Relaxed structures from a DFT study of Bi on As's site at the Ga core of the Lomer edge dislocation in GaAs (F-43m)

They can include metastable forms and reference structures, such as a clean host or a free molecule. Learned potentials proposed many of the starting structures, and made any amorphous part.

The defect in the dipole's cell (As279BiGa280, charge -2), relaxed in r2SCAN:
560
Lattice="19.9079 -20.1493 -2.0116 19.9108 20.1493 1.9971 0 0 16.0337" pbc="T T T"
Ga 19.927 -18.003 -0.01
As 22.014 -16.563 -0.011
As 18.072 -16.489 -0.007
Ga 24.434 -12.289 -0.011
Ga 20.45 -12.239 -0.007
Ga 16.546 -12.141 -0.007
Ga 12.63 -11.981 -0.005
As 26.509 -10.895 -0.012
As 18.534 -10.752 -0.008
As 22.462 -10.807 -0.008
As 10.614 -10.673 -0.004
As 14.637 -10.677 -0.006
Ga 8.629 -6.673 -0.003
Ga 12.601 -6.674 -0.005
Ga 16.505 -6.562 -0.006
Ga 20.383 -6.476 -0.008
Ga 24.396 -6.465 -0.01
Ga 28.488 -6.395 -0.011
Ga 32.562 -6.396 -0.012
As 10.615 -5.365 -0.004
As 6.725 -5.22 -0.003
As 14.508 -5.224 -0.005
As 18.368 -5.042 -0.008
As 22.331 -5.027 -0.009
As 26.374 -4.98 -0.008
As 34.676 -4.979 -0.015
As 30.525 -4.879 -0.011
Ga 9.397 -1.228 -0.002
Ga 11.841 -1.235 -0.002
Ga 15.718 -0.85 -0.023
Ga 5.513 -0.85 -0.02
Ga 1.521 -0.741 -0.001
Ga 19.711 -0.742 -0.009
Ga 23.746 -0.698 -0.007
Ga 37.305 -0.697 -0.017
Ga 27.798 -0.629 -0.011
Ga 33.25 -0.628 -0.012
As 19.538 -19.403 1.995
Ga 18.301 -15.082 1.997
Ga 22.251 -15.142 1.994
As 20.334 -13.658 1.998
As 24.34 -13.74 1.994
As 16.474 -13.516 1.997
Ga 18.536 -9.358 1.996
Ga 22.468 -9.361 1.996
Ga 26.505 -9.403 1.992
Ga 10.615 -9.331 2
Ga 14.629 -9.332 1.999
As 8.604 -8.015 2.001
As 12.625 -8.016 1.999
As 16.581 -7.933 1.998
As 20.479 -7.901 1.996
As 24.475 -7.927 1.995
As 28.507 -7.892 1.993
Ga 10.616 -4.03 1.998
Ga 6.841 -3.857 2.001
Ga 14.396 -3.862 1.999
Ga 18.178 -3.629 1.997
Ga 22.146 -3.594 1.995
Ga 26.241 -3.519 1.996
Ga 34.808 -3.518 1.989
Ga 30.525 -3.375 1.993
As 8.793 -2.509 2
As 12.443 -2.517 1.999
As 5.102 -2.224 2.002
As 16.13 -2.225 1.998
As 20.062 -2.148 1.996
As 24.073 -2.12 1.998
As 36.977 -2.118 1.988
As 28.226 -2.013 1.993
As 32.822 -2.013 1.992
Ga 7.995 1.809 2.002
Ga 13.237 1.809 1.999
Ga 4.011 2.097 2.003
Ga 17.221 2.097 1.997
Ga 21.213 2.146 1.998
Ga 25.115 2.214 1.994
Ga 35.936 2.214 1.991
Ga 28.791 2.671 1.996
Ga 32.258 2.671 1.99
Bi 10.616 2.981 1.999
As 6.177 3.47 2.002
As 15.054 3.469 1.999
As 19.127 3.585 1.999
As 23.067 3.66 1.995
As 26.77 3.932 1.996
As 34.279 3.931 1.99
As 30.525 4.271 1.993
Ga 8.603 7.718 2.001
Ga 12.631 7.718 2
Ga 16.708 7.86 2
Ga 20.691 7.911 1.996
Ga 24.594 8.01 1.996
Ga 28.51 8.169 1.994
As 10.617 9.237 2
As 14.632 9.254 2.001
As 18.678 9.343 1.997
As 22.607 9.399 1.996
As 26.503 9.473 1.995
Ga 24.639 13.59 1.995
Ga 16.746 13.685 1.998
Ga 20.759 13.674 1.996
As 18.811 15.123 1.998
As 22.774 15.108 1.995
Ga 19.94 -18.002 3.999
As 22.037 -16.565 3.998
As 18.081 -16.49 4.002
Ga 24.431 -12.287 3.999
Ga 20.449 -12.238 4.002
Ga 16.546 -12.141 4.001
Ga 12.63 -11.981 4.004
As 26.501 -10.883 4.003
As 18.533 -10.751 4.001
As 22.46 -10.805 4.001
As 10.614 -10.673 4.004
As 14.637 -10.678 4.003
Ga 8.631 -6.673 4.004
Ga 12.6 -6.673 4.003
Ga 16.506 -6.563 4.002
Ga 20.383 -6.476 4
Ga 24.396 -6.465 3.999
Ga 28.488 -6.395 3.998
Ga 32.563 -6.396 3.997
As 10.615 -5.362 4.003
As 6.725 -5.221 4.005
As 14.508 -5.226 4.002
As 18.367 -5.042 4.002
As 22.331 -5.027 3.999
As 26.373 -4.979 4.001
As 34.676 -4.979 3.994
As 30.525 -4.879 3.997
Ga 9.398 -1.229 4.002
Ga 11.842 -1.238 4.002
Ga 5.513 -0.849 4.023
Ga 15.718 -0.849 4.019
Ga 1.521 -0.741 4.008
Ga 19.71 -0.742 4.001
Ga 23.746 -0.698 4.002
Ga 37.305 -0.697 3.992
Ga 27.798 -0.628 3.997
Ga 33.25 -0.628 3.997
As 7.688 0.484 4.036
As 13.542 0.484 4.034
As 3.656 0.69 4.009
As 17.575 0.69 4.002
As 21.602 0.745 4.003
As 25.617 0.839 3.999
As 35.434 0.839 3.996
As 29.28 1.334 4
As 31.768 1.334 3.994
Ga 6.395 4.907 4.012
Ga 14.837 4.907 4.009
Ga 18.89 5.007 4.004
Ga 22.839 5.068 4
Ga 26.678 5.302 4
Ga 34.371 5.302 3.995
Ga 30.525 5.57 3.997
As 8.566 6.232 4.025
As 12.667 6.232 4.024
As 16.8 6.408 4.005
As 20.806 6.492 4.001
As 24.664 6.634 4.001
As 28.516 6.835 3.998
As 32.534 6.835 3.997
Ga 10.617 10.743 4.007
Ga 14.637 10.746 4.005
Ga 18.673 10.789 4.001
Ga 22.606 10.793 4.001
Ga 26.512 10.818 3.999
As 16.667 12.223 4.002
As 20.662 12.25 4.001
As 24.561 12.22 3.999
As 12.634 12.256 4.005
Ga 22.965 16.521 3.999
Ga 18.996 16.556 4.002
As 21.08 18.002 4.001
Ga 10.616 4.707 4.113
As 19.546 -19.401 6.003
Ga 18.304 -15.082 6.006
Ga 22.257 -15.141 6.002
As 20.337 -13.659 6.005
As 24.344 -13.741 6.002
As 16.476 -13.517 6.005
Ga 18.536 -9.358 6.005
Ga 22.467 -9.36 6.005
Ga 26.502 -9.397 6.005
Ga 10.615 -9.331 6.009
Ga 14.628 -9.332 6.007
As 8.605 -8.015 6.009
As 12.624 -8.015 6.007
As 16.581 -7.933 6.006
As 20.478 -7.9 6.005
As 24.472 -7.923 6.006
As 28.507 -7.89 6.003
Ga 10.616 -4.032 6.01
Ga 6.844 -3.859 6.009
Ga 14.393 -3.865 6.007
Ga 18.181 -3.634 6.011
Ga 22.145 -3.593 6.003
Ga 26.24 -3.518 6.005
Ga 34.809 -3.517 5.998
Ga 30.525 -3.374 6.001
As 8.795 -2.51 6.008
As 12.442 -2.519 6.007
As 5.1 -2.231 6.023
As 16.132 -2.232 6.02
As 20.061 -2.147 6.005
As 24.072 -2.119 6.007
As 36.978 -2.118 5.997
As 28.226 -2.013 6.002
As 32.823 -2.012 6.001
Ga 8.165 1.908 6.013
Ga 13.065 1.908 6.011
Ga 4.042 2.095 6.011
Ga 17.189 2.095 6.004
Ga 21.2 2.147 6.006
Ga 25.109 2.215 6.003
Ga 35.941 2.215 6
Ga 28.789 2.671 6.005
Ga 32.259 2.671 5.998
As 10.615 3.108 6.046
As 6.229 3.466 6.014
As 15.001 3.465 6.01
As 19.104 3.583 6.008
As 23.058 3.659 6.004
As 26.767 3.931 6.004
As 34.281 3.93 5.999
As 30.524 4.271 6.001
Ga 8.588 7.733 6.02
Ga 12.646 7.733 6.02
Ga 16.71 7.862 6.01
Ga 20.692 7.912 6.005
Ga 24.594 8.009 6.005
Ga 28.51 8.169 6.002
As 10.617 9.238 6.013
As 14.641 9.266 6.016
As 18.68 9.344 6.006
As 22.608 9.4 6.005
As 26.503 9.472 6.003
Ga 24.638 13.59 6.003
Ga 16.746 13.685 6.007
Ga 20.759 13.674 6.005
As 18.811 15.123 6.006
As 22.775 15.109 6.004
Ga 19.944 -18.001 8.007
As 22.041 -16.565 8.006
As 18.084 -16.49 8.01
Ga 24.434 -12.287 8.006
Ga 20.45 -12.239 8.009
Ga 16.546 -12.141 8.009
Ga 12.63 -11.981 8.012
As 26.509 -10.892 8.005
As 18.534 -10.752 8.009
As 22.462 -10.806 8.008
As 10.614 -10.674 8.012
As 14.637 -10.678 8.011
Ga 8.631 -6.675 8.014
Ga 12.6 -6.675 8.012
Ga 16.504 -6.563 8.011
Ga 20.383 -6.477 8.011
Ga 24.394 -6.461 8.007
Ga 28.488 -6.392 8.006
Ga 32.562 -6.393 8.005
As 10.615 -5.364 8.014
As 6.727 -5.221 8.014
As 14.507 -5.226 8.011
As 18.367 -5.044 8.014
As 22.329 -5.025 8.008
As 26.372 -4.978 8.01
As 34.677 -4.977 8.002
As 30.525 -4.877 8.006
Ga 9.403 -1.232 8.012
Ga 11.839 -1.244 8.012
Ga 5.542 -0.825 8.016
Ga 15.688 -0.825 8.013
Ga 1.53 -0.74 8.016
Ga 19.701 -0.741 8.009
Ga 23.741 -0.697 8.011
Ga 37.31 -0.696 8.001
Ga 27.795 -0.628 8.006
Ga 33.253 -0.627 8.005
As 7.742 0.524 8.016
As 13.487 0.523 8.014
As 3.671 0.695 8.017
As 17.56 0.695 8.01
As 21.593 0.747 8.011
As 25.613 0.84 8.007
As 35.438 0.84 8.004
As 29.279 1.334 8.009
As 31.768 1.334 8.003
Ga 10.616 4.628 8.033
Ga 6.404 4.912 8.017
Ga 14.828 4.912 8.014
Ga 18.884 5.007 8.012
Ga 22.836 5.068 8.008
Ga 26.677 5.302 8.008
Ga 34.372 5.301 8.003
Ga 30.525 5.569 8.006
As 8.582 6.211 8.015
As 12.65 6.211 8.014
As 16.796 6.407 8.013
As 20.803 6.491 8.008
As 24.663 6.633 8.009
As 28.516 6.835 8.006
As 32.534 6.835 8.005
Ga 10.617 10.745 8.015
Ga 14.641 10.752 8.018
Ga 18.674 10.79 8.01
Ga 22.606 10.794 8.009
Ga 26.513 10.818 8.007
As 16.669 12.227 8.013
As 24.562 12.22 8.008
As 12.635 12.259 8.014
As 20.663 12.251 8.01
Ga 22.961 16.516 8.013
Ga 18.997 16.557 8.011
As 21.081 18.003 8.01
As 19.546 -19.401 10.011
Ga 18.304 -15.082 10.014
Ga 22.256 -15.142 10.011
As 20.338 -13.659 10.014
As 24.344 -13.741 10.009
As 16.476 -13.517 10.013
Ga 18.535 -9.359 10.013
Ga 22.469 -9.362 10.012
Ga 26.502 -9.397 10.005
Ga 10.615 -9.333 10.016
Ga 14.628 -9.333 10.015
As 8.605 -8.017 10.018
As 12.624 -8.017 10.016
As 16.58 -7.934 10.015
As 20.479 -7.903 10.013
As 24.472 -7.924 10.01
As 28.507 -7.89 10.008
Ga 10.616 -4.029 10.016
Ga 6.845 -3.859 10.018
Ga 14.393 -3.865 10.016
Ga 18.173 -3.625 10.014
Ga 22.143 -3.593 10.012
Ga 26.239 -3.517 10.014
Ga 34.81 -3.517 10.007
Ga 30.525 -3.373 10.01
As 8.793 -2.508 10.016
As 12.444 -2.518 10.017
As 5.113 -2.218 10.019
As 16.118 -2.219 10.015
As 20.057 -2.145 10.013
As 24.069 -2.118 10.015
As 36.981 -2.117 10.005
As 28.224 -2.012 10.01
As 32.824 -2.012 10.01
Ga 8.179 1.907 10.018
Ga 13.05 1.907 10.016
Ga 4.051 2.1 10.02
Ga 17.181 2.1 10.013
Ga 21.196 2.148 10.015
Ga 25.108 2.215 10.011
Ga 35.943 2.215 10.008
Ga 28.789 2.671 10.013
Ga 32.259 2.67 10.006
As 10.615 3.098 10.017
As 6.239 3.466 10.019
As 14.991 3.465 10.015
As 19.099 3.584 10.016
As 23.056 3.659 10.012
As 26.767 3.931 10.012
As 34.282 3.93 10.007
As 30.524 4.27 10.01
Ga 8.599 7.716 10.017
Ga 12.635 7.716 10.017
Ga 16.707 7.862 10.016
Ga 20.691 7.911 10.013
Ga 24.594 8.009 10.013
Ga 28.51 8.168 10.01
As 10.617 9.235 10.017
As 14.633 9.257 10.018
As 18.679 9.343 10.013
As 22.607 9.399 10.013
As 26.503 9.472 10.011
Ga 24.641 13.589 10.012
Ga 16.749 13.69 10.016
Ga 20.759 13.673 10.016
As 18.813 15.126 10.015
As 22.775 15.106 10.016
Ga 19.94 -18.002 12.016
As 22.037 -16.565 12.014
As 18.081 -16.49 12.018
Ga 24.432 -12.287 12.013
Ga 20.449 -12.239 12.017
Ga 16.546 -12.141 12.017
Ga 12.63 -11.981 12.02
As 26.501 -10.883 12.006
As 18.533 -10.752 12.017
As 22.461 -10.806 12.017
As 10.614 -10.673 12.021
As 14.637 -10.678 12.019
Ga 8.631 -6.674 12.021
Ga 12.599 -6.674 12.019
Ga 16.505 -6.564 12.019
Ga 20.384 -6.477 12.015
Ga 24.397 -6.465 12.015
Ga 28.488 -6.395 12.014
Ga 32.562 -6.396 12.013
As 10.615 -5.363 12.02
As 6.726 -5.223 12.022
As 14.507 -5.227 12.02
As 18.368 -5.044 12.014
As 22.331 -5.027 12.016
As 26.373 -4.979 12.017
As 34.676 -4.979 12.01
As 30.525 -4.879 12.014
Ga 9.402 -1.235 12.022
Ga 11.838 -1.244 12.022
Ga 5.542 -0.825 12.021
Ga 15.689 -0.825 12.018
Ga 1.53 -0.74 12.025
Ga 19.701 -0.741 12.018
Ga 23.741 -0.697 12.019
Ga 37.31 -0.696 12.009
Ga 27.795 -0.628 12.014
Ga 33.253 -0.627 12.014
As 7.742 0.523 12.02
As 13.487 0.522 12.018
As 3.671 0.695 12.023
As 17.56 0.695 12.016
As 21.594 0.747 12.019
As 25.613 0.84 12.015
As 35.438 0.84 12.012
As 29.279 1.334 12.017
As 31.769 1.334 12.011
Ga 10.616 4.627 12
Ga 6.404 4.913 12.02
Ga 14.829 4.912 12.017
Ga 18.885 5.007 12.02
Ga 22.836 5.068 12.016
Ga 26.677 5.302 12.017
Ga 34.372 5.301 12.011
Ga 30.525 5.57 12.014
As 8.582 6.211 12.02
As 12.65 6.211 12.018
As 16.796 6.408 12.02
As 20.803 6.491 12.017
As 24.663 6.633 12.017
As 28.516 6.835 12.015
As 32.534 6.835 12.013
Ga 10.617 10.745 12.019
Ga 14.64 10.752 12.017
Ga 18.673 10.788 12.017
Ga 22.607 10.793 12.017
Ga 26.513 10.816 12.016
As 16.669 12.227 12.017
As 20.662 12.248 12.018
As 24.562 12.219 12.016
As 12.635 12.259 12.019
Ga 22.97 16.525 12.017
Ga 18.999 16.557 12.02
As 21.085 18.004 12.018
As 19.538 -19.403 14.019
Ga 18.301 -15.082 14.023
Ga 22.252 -15.142 14.019
As 20.335 -13.658 14.022
As 24.341 -13.741 14.017
As 16.474 -13.516 14.022
Ga 18.536 -9.358 14.022
Ga 22.468 -9.361 14.021
Ga 26.505 -9.403 14.017
Ga 10.615 -9.331 14.026
Ga 14.628 -9.332 14.023
As 8.605 -8.015 14.026
As 12.624 -8.016 14.024
As 16.581 -7.933 14.024
As 20.479 -7.901 14.021
As 24.475 -7.927 14.02
As 28.507 -7.892 14.018
Ga 10.616 -4.032 14.025
Ga 6.843 -3.86 14.025
Ga 14.393 -3.864 14.023
Ga 18.182 -3.634 14.017
Ga 22.146 -3.594 14.02
Ga 26.241 -3.519 14.021
Ga 34.809 -3.518 14.014
Ga 30.525 -3.375 14.018
As 8.794 -2.511 14.027
As 12.442 -2.519 14.027
As 5.099 -2.232 14.014
As 16.133 -2.232 14.01
As 20.062 -2.148 14.02
As 24.072 -2.119 14.023
As 36.978 -2.118 14.012
As 28.225 -2.013 14.018
As 32.823 -2.013 14.017
Ga 8.166 1.908 14.021
Ga 13.065 1.908 14.019
Ga 4.043 2.095 14.029
Ga 17.189 2.095 14.023
Ga 21.2 2.147 14.024
Ga 25.109 2.215 14.02
Ga 35.941 2.215 14.017
Ga 28.789 2.671 14.021
Ga 32.259 2.671 14.015
As 10.615 3.108 13.988
As 6.23 3.466 14.023
As 15.001 3.465 14.02
As 19.103 3.583 14.024
As 23.058 3.659 14.02
As 26.767 3.931 14.021
As 34.281 3.93 14.015
As 30.525 4.271 14.018
Ga 8.588 7.733 14.014
Ga 12.646 7.733 14.013
Ga 16.71 7.861 14.023
Ga 20.692 7.912 14.021
Ga 24.594 8.009 14.021
Ga 28.51 8.169 14.019
As 10.617 9.238 14.021
As 14.641 9.266 14.019
As 18.68 9.343 14.022
As 22.608 9.4 14.021
As 26.503 9.471 14.02
Ga 24.639 13.588 14.02
Ga 16.746 13.685 14.023
Ga 20.758 13.673 14.02
As 18.811 15.123 14.023
As 22.774 15.106 14.017
Ga 10.617 4.709 15.92
As 7.688 0.485 16
As 13.543 0.484 15.997
As 3.657 0.689 16.032
As 17.575 0.689 16.024
As 21.602 0.745 16.027
As 25.617 0.839 16.023
As 35.434 0.84 16.02
As 29.28 1.334 16.025
As 31.768 1.334 16.019
Ga 6.396 4.907 16.025
Ga 14.837 4.906 16.022
Ga 18.889 5.007 16.028
Ga 22.839 5.067 16.025
Ga 26.678 5.302 16.025
Ga 34.371 5.301 16.02
Ga 30.525 5.57 16.022
As 8.566 6.232 16.01
As 12.667 6.233 16.009
As 16.8 6.407 16.028
As 20.806 6.492 16.025
As 24.664 6.634 16.025
As 28.516 6.835 16.023
As 32.534 6.835 16.022
Ga 10.617 10.743 16.027
Ga 14.637 10.746 16.03
Ga 18.673 10.789 16.026
Ga 22.606 10.793 16.026
Ga 26.512 10.817 16.024
As 16.667 12.223 16.028
As 20.662 12.25 16.026
As 24.561 12.219 16.025
As 12.635 12.256 16.029
Ga 22.961 16.516 16.02
Ga 18.996 16.556 16.027
As 21.08 18.002 16.025
